Computed values

Within r2SCAN, the Σ11(332)[1-10] symmetric tilt GB in fcc Au is found to have a min. Au-Au interatomic distance, d_min of 2.74 Å.

An ordered monolayer of the thiol C12H10S (R-SH → RS* + ½ H2, R = biphenyl-4-yl) on (111) face of bare silver (molecular coverage 3.97 nm⁻², 2 per periodic cell) was studied in BEEF-vdW on rev-vdW-DF2 geometries (remark: not checked against measurements), where its Φ_bare equals 4.67 eV.

Within r2SCAN+rVV10, Pt on V(110) in pseudomorphic registry is found to have a lower principal misfit strain (positive if stretched) (against its own fcc (111)) of -12.5 %, a higher principal misfit strain (positive if stretched) (against its own fcc (111)) of 7.2 % and an in-plane misfit strain with respect to bcc (110) of the same atomic volume (positive in tension) of -4.5 %.

The reaction [C2H3O2]* + MoCl5 → Cl* + [C2H3O2]MoCl4 at a full inhibitor layer of acetic acid (bound by AcOH + OH* → C2H3O2* + H2O; 3.4 per nm²) on OH-terminated amorphous SiO2 (4.1 OH nm⁻²) (lateral cell area: 1.45 nm²) was studied in rev-vdW-DF2//r2SCAN+rVV10 (remark: not checked against measurements; from a constrained structure, not a true saddle; one patch of a glass that a learned potential made; the slab has a lower form), where its transition-state energy relative to the separated reactants equals 0.78 eV and its activation barrier from the adsorbed state equals 1.78 eV.

Within DD-r2SCAN, a H interstitial in germanium (net magnetization 1 μB (q = 0), 0 μB (q = -1), metastable geometry for q = 0) (remark: one charge is never the lowest (negative U); such values missed their lab check) is found to have a vertical photoluminescence energy for electron capture at charge 0 of 0.52 eV and a vertical valence-band-to-defect transition energy, initial charge 0 of 0.19 eV.

the (42-61) twin boundary of MoP with the WC structure was studied in r2SCAN + Landauer transport (remark: this method missed its lab check on pure metals' clean boundaries; may not be converged), where its RA product equals 2.85 fΩ m², its mean reflection coefficient for electrons equals 63.4 % and its area-normalized Landauer conductance equals 0.2223 ×10¹⁵ S/m².

Within r2SCAN, an O atom (bonded to 3 Ga; 2.62 Å from the defect) at interstitial H (charge +1; as a hydroxyl; nearest metals Ga at 2.2 Å, Ga at 2.3 Å, Ga at 2.6 Å, Ga at 2.9 Å and Ga at 2.9 Å) in non-crystalline Ga2O3 (remark: such values missed their lab check; a learned potential made the glass; includes a lasting rearrangement of the glass) is found to have a NQCC C_Q for ¹⁷O of 5.08 MHz and a quadrupole asymmetry parameter η of 0.78.

HfCl4 adsorbed on a full inhibitor layer of trichloro(propyl)silane (bound by Si(nPr)Cl3 → SiC3H7Cl* + 2 Cl*; 1.3 per nm²) on bare Ru(0001) (1.57 nm² cell) was studied in optB88-vdW//r2SCAN+rVV10 (remark: not checked against measurements; the inhibitors move aside, over an unknown barrier), where its molecular adsorption energy, E(surface + molecule) − E(surface) − E(molecule) equals -2.05 eV.

Within DD-PBE0 on HSE06 geometries, N on O's site next to Si on Hf's site in monoclinic HfO2 in P21/c (charge +2, spin 1/2, on the O site with 3 Hf at a mean 2.08 Å, about C1 symmetry) is found to have a total net spin on hafnium atoms of 0.00 electrons, a total net spin on nitrogen atoms of 0.73 electrons, a total net spin on oxygen atoms of 0.27 electrons and a total net spin on silicon atoms of 0.00 electrons.

Within transition-state theory on r2SCAN+rVV10, butanethiol adsorbed on amorphous Si3N4 functionalized with fluorine at 4.3 atoms/nm² and NH at 4.3 groups/nm² (at a gas pressure of 10 Pa, in a 1.16 nm² simulation cell) (remark: not checked against measurements; one patch of a glass that a learned potential made; the slab has a lower form) is found to have a log10 θ_mol,eq (fractional, non-reactive) at 250 °C of -6.7.

A Ga atom (bonded to 4 O; 3.68 Å from the defect) at an O vacancy holding two H (charge 0; as two H on metals; the missing O was bonded to 2 Ga and 1 Zn; nearest metals Ga at 1.8 Å, Zn at 1.9 Å, Ga at 2.2 Å, Zn at 3.2 Å and Ga at 3.2 Å) in amorphous Ga-Zn-O with Ga:Zn = 1:1 was studied in r2SCAN (remark: not checked against measurements; a learned potential made the glass; with the core hole its sign may differ), where its Ga 1s BE shift (initial state only) vs. mean Ga BE of the defect-free film equals 0.01 eV and its defect-induced initial-state shift in the Ga 1s binding energy of the same atom equals -0.09 eV.

Within PBEsol ΔSCF on r2SCAN geometries, a pair made of a Hf atom occupying an Al lattice site and a H interstitial in alpha-aluminum oxide (charge 0, atom: Hf with 1 H at 1.73 Å and 6 O at 2.01 to 2.18 Å, part of the defect) (remark: such values missed their lab check, which had only other elements; the frozen core may make Hf's shifts 10 to 20% too large) is found to have a ΔE_B(Hf 4f) relative to Hf_Al (q = +1) of -1.51 eV.

An O atom (neighbours Ga at 1.91 Å (which has 4 O), In at 1.99 Å (4 O), In at 2.04 Å (5 O); 2.8 Å from the defect) at an O vacancy holding one H (charge +1; as H on metal; the missing O was bonded to 2 In and 1 Ga; nearest metals Ga at 1.8 Å, In at 2.3 Å, In at 2.7 Å, Zn at 3.2 Å and In at 3.5 Å) in amorphous InGaZnO4 of low density (4.75 g/cm³) was studied in HSE06 ΔSCF on r2SCAN geometries (remark: not checked against measurements; a learned potential made the glass; without the cell's charged background, about 0.2 eV higher per unit of positive charge), where its O 1s core-level binding energy shift relative to the O average in the defect-free film equals 0.37 eV.

Within scalar-relativistic LDA, an isolated system of one neutral zirconium atom and one neutral lead atom (for the lowest-energy unrestricted determinant found) (remark: unlike r2SCAN's) is found to have an excess of α over β electrons at an interatomic distance of 0.4 Å of 2, an excess of α over β electrons at an interatomic distance of 1.8 Å of 0.00, an excess of α over β electrons at an interatomic distance of 2 Å of 0.00, an excess of α over β electrons at an interatomic distance of 2.4 Å of 0.00 and an excess of α over β electrons at an interatomic distance of 2.6 Å of 0.00.

the calcium indium nitride Ca2InN in Cmcm, orthorhombic (after r2SCAN structural relaxation, unit cell with a < c < b) was studied in r2SCAN, where its Sharvin conductance per unit area through the (001) plane equals 0.208 ×10¹⁵ S/m², its Sharvin conductance per unit area through the (100) plane equals 0.337 ×10¹⁵ S/m², its Sharvin conductance per unit area through the (010) plane equals 0.0298 ×10¹⁵ S/m², its Sharvin conductance per unit area through the (110) plane equals 0.332 ×10¹⁵ S/m², its Sharvin conductance per unit area through the (101) plane equals 0.316 ×10¹⁵ S/m² and its Sharvin conductance per unit area through the (011) plane equals 0.204 ×10¹⁵ S/m².

A Ga atom (bonded to 4 O; to 5 O without the defect; 1.72 Å from the defect) at an O vacancy (charge 0; the missing O was bonded to 1 In and 2 Ga; nearest metals Ga at 1.6 Å, Ga at 1.7 Å, In at 2.0 Å, Ga at 3.0 Å and Ga at 3.3 Å) in amorphous oxide with a metal composition of In:Ga:Zn = 1:4:1 was studied in r2SCAN (remark: not checked against measurements; a learned potential made the glass; with the core hole its sign may differ), where its Ga 1s BE shift (initial state only) vs. mean Ga BE of the defect-free film equals 0.47 eV and its defect-induced initial-state shift in the Ga 1s binding energy of the same atom equals 0.37 eV.